## interstitial hydrogen near the interfaces of SiO2 with the two polar faces of 4H-SiC (model 3), 2.0 Å into the amorphous SiO2 from interface 2, the C face, (000-1), of 4H-SiC against SiO2, bonded to 1 C at charge +1, bonded to 1 C at charge -1
r2SCAN results
remark: one site in one model; includes a wider rearrangement of the stack; its depth differs with its charge; the same calculation in HSE06 missed its lab check
transition level above valence band of 4H-SiC (+1/-1): 0.52 eV